## Nd2As4O9 (space group P-1)
DFT-r2SCAN results
B/G ratio: 1.39
longitudinal sound velocity v_L: 3.69 km/s
transverse speed of sound: 2.24 km/s
Debye-averaged speed of sound: 2.47 km/s
Debye temperature (Θ_D): 293 K
κ_L,min: 0.72 W/m·K

## VSbSe4 (space group C2/m)
r2SCAN+rVV10 results
B/G ratio: 1.68
longitudinal sound velocity v_L: 3.38 km/s
transverse speed of sound: 1.95 km/s
Debye-averaged speed of sound: 2.16 km/s
Debye temperature (Θ_D): 222 K
κ_L,min: 0.48 W/m·K

## Sn5AuAs4 (space group I4/mmm)
DFT-r2SCAN results
remark: metallic, and in good metals electrons carry most of the heat
B/G ratio: 2.16
longitudinal sound velocity v_L: 3.87 km/s
transverse speed of sound: 2.07 km/s
Debye-averaged speed of sound: 2.31 km/s
Debye temperature (Θ_D): 240 K
κ_L,min: 0.54 W/m·K

## L-SbOF
r2SCAN+rVV10 results
B/G ratio: 1.56
longitudinal sound velocity v_L: 3.41 km/s
transverse speed of sound: 2.01 km/s
Debye-averaged speed of sound: 2.22 km/s
Debye temperature (Θ_D): 262 K
κ_L,min: 0.65 W/m·K

## Ni2ZnGa2 (space group P-3m1)
DFT-r2SCAN results
remark: metallic, and in good metals electrons carry most of the heat
B/G ratio: 2.12
longitudinal sound velocity v_L: 5.37 km/s
transverse speed of sound: 2.89 km/s
Debye-averaged speed of sound: 3.23 km/s
Debye temperature (Θ_D): 403 K
κ_L,min: 1.1 W/m·K

## RhCoFe4 (space group C2/m)
DFT-r2SCAN results
remark: metallic, and in good metals electrons carry most of the heat
B/G ratio: 2.13
longitudinal sound velocity v_L: 6.04 km/s
transverse speed of sound: 3.25 km/s
Debye-averaged speed of sound: 3.63 km/s
Debye temperature (Θ_D): 469 K
κ_L,min: 1.3 W/m·K

## MnRu (space group Pm-3m)
DFT-r2SCAN results
remark: metallic, and in good metals electrons carry most of the heat
B/G ratio: 1.82
longitudinal sound velocity v_L: 6.09 km/s
transverse speed of sound: 3.43 km/s
Debye-averaged speed of sound: 3.82 km/s
Debye temperature (Θ_D): 478 K
κ_L,min: 1.3 W/m·K

## ordered Ba0.5Ca1.5Ge (space group Pmc2_1)
DFT-r2SCAN results
B/G ratio: 1.79
longitudinal sound velocity v_L: 4.07 km/s
transverse speed of sound: 2.30 km/s
Debye-averaged speed of sound: 2.56 km/s
Debye temperature (Θ_D): 243 K
κ_L,min: 0.49 W/m·K